Calculated properties

## tetragonal ordered Ba$_{0.5}$Sr$_{0.5}$HfO$_3$ (P4/mmm)
derived from r2SCAN, and from the RPA on the lowest face (on RPBE's orbitals, with r2SCAN's relaxation) results
Griffith toughness by the RPA: 0.84 MPa √m